indium (Im-3m), (1 1 0) face, film 15.7 angstroms in thickness | GGA-PBEsol (remark: doubtful) | density of electronic states g(E) within roughly 0.2 eV on either side of the Fermi level 0.565 states/eV per atom
rhodium germanide, (001) film, about 10 Å thick, with arsenic in place of the outermost germanium | PBEsol+SOC | density of electronic states g(E) within roughly 0.2 eV on either side of the Fermi level 0.533 states/eV per atom
TiAl2 (Cmmm) | r²SCAN | density of electronic states g(E) within roughly 0.2 eV on either side of the Fermi level 0.400 states/eV per atom
AgNiCuAl (P4mm), (1 1 0) face, film 8.2 angstroms in thickness | GGA-PBE (remark: doubtful) | density of electronic states g(E) within roughly 0.2 eV on either side of the Fermi level 0.480 states/eV per atom
HfMoN2 (P-6m2) | r²SCAN | density of electronic states g(E) within roughly 0.2 eV on either side of the Fermi level 0.549 states/eV per atom | mean Fermi speed 2.650 10⁵ m/s
CoNi (R-3m), (10-10) face, film 3.5 angstroms in thickness | GGA-PBEsol | density of electronic states g(E) within roughly 0.2 eV on either side of the Fermi level 1.388 states/eV per atom | spin polarization near the Fermi level -76.76 % | largest local magnetic moment (spin contribution) 1.873 μB
ZrTaSi4 (F222) | GGA-PBE | density of electronic states g(E) within roughly 0.2 eV on either side of the Fermi level 0.217 states/eV per atom
TaN (P63/mmc), (10-10) surface, 7.5 Å film | r2SCAN+rVV10 | density of electronic states g(E) within roughly 0.2 eV on either side of the Fermi level 0.446 states/eV per atom
marcasite-type chromium diantimonide | r²SCAN (remark: not the ground state) | density of electronic states g(E) within roughly 0.2 eV on either side of the Fermi level 0.290 states/eV per atom | spin polarization near the Fermi level -33.49 % | largest local magnetic moment (spin contribution) 3.156 μB [measured: ordered moment 1.94 μB (marcasite/loellingite type, for Cr, 4 K, neutron diffraction)]
Co3Ag (I4/mmm), (1 0 0) face, film 7.4 angstroms in thickness | PW91 | density of electronic states g(E) within roughly 0.2 eV on either side of the Fermi level 1.167 states/eV per atom | spin polarization near the Fermi level -75.46 % | largest local magnetic moment (spin contribution) 1.842 μB
LaAu (Cmcm), (0 1 0) face, film 22.7 angstroms in thickness | r²SCAN | density of electronic states g(E) within roughly 0.2 eV on either side of the Fermi level 0.771 states/eV per atom
α-nickel(II) sulfide, (10-10) face, film 11.8 angstroms in thickness | LDA | density of electronic states g(E) within roughly 0.2 eV on either side of the Fermi level 0.698 states/eV per atom
NiZnSn2 (P-3m1) | GGA-PBEsol | density of electronic states g(E) within roughly 0.2 eV on either side of the Fermi level 0.384 states/eV per atom | mean Fermi speed 8.910 10⁵ m/s
iron(II) sulfide (P4/nmm) | LDA | density of electronic states g(E) within roughly 0.2 eV on either side of the Fermi level 0.547 states/eV per atom | mean Fermi speed 3.001 10⁵ m/s
TaW, (100) film, about 11 Å thick, with Nb for the outermost Ta | r²SCAN | density of electronic states g(E) within roughly 0.2 eV on either side of the Fermi level 1.065 states/eV per atom
ScInNb2S4Se4 (Cm), sheet, 2-layer | vdW-DF-cx | density of electronic states g(E) within roughly 0.2 eV on either side of the Fermi level 0.179 states/eV per atom